Calculated properties

crystal	space group	case	functional	result
As4GaIn3	R3m, #160	+2.4% strain applied along the [0001] axis	PET-OMAD-S (machine-learned potential)	energy relative to the unstrained cell 4.358 meV/atom; uniaxial stress, positive in tension 2.154 GPa
Ge2Al2Te5	P-3m1	+2.4% biaxial strain in the (0001) plane	rev-vdW-DF2	energy relative to the unstrained cell 8.754 meV/atom; mean in-plane stress, positive in tension 2.085 GPa